When the reaction Hf-O + H2 → Hf-H + H-O of one molecule with one Hf-O bond in La2Hf2O7 in the amorphous state (minimum from a search over such bonds) is calculated with rev-vdW-DF2 on r2SCAN+rVV10 geometries (remark: the same calculation in r2SCAN+rVV10 missed its lab check on reaction energies; a learned potential made the glass; the search is unsure in glasses with a metal; the energy may include a settling of the glass), the reaction energy ΔE referenced to the isolated molecule and the bare glass, negative if favorable is 0.09 eV.